Simulation summary

AlScInN3 (C2/m), ordered, space group C2, 57% unlike pairs by vdW-DF-C09 (remark: doubtful) -> hole effective mass (harmonic mean over directions) 0.571 m_0